compound	case	theory	remark	Bader charge on C in the ground state [e]
a-SiO2 (4.1 OH/nm²)	C atom (in CO2; bonded to 2 O, and to O of the surface) of reacted CO2 (inserted into a surface Si-O bond), coverage 0.69 per nm²	r2SCAN on r2SCAN+rVV10 geometries	one small patch, and a learned potential made the glass; the surface is metastable, as it has a lower form; other products may be lower	2.30